Calculated properties

Formula, Space group, System, Method, Remark, E − E_bulk per atom at 0 K [eV atom⁻¹], Effective surface energy γ_eff at 0 K (excess energy per nominal area) [J/m^2]
OsAl, #221, "free-standing [110] NW (diameter 1.21 nm), Al₁₈Os₁₈ per period, 36 atoms in total", RPBE on rescaled r2SCAN geometries, not checked against measurements, 0.726, 2.55
Ti, #194, "free-standing (0001) nanofilm (thickness 5.1 nm), 22-atomic-layer-thick film", PBEsol on rescaled r2SCAN geometries, not checked against measurements, 0.090, 2.17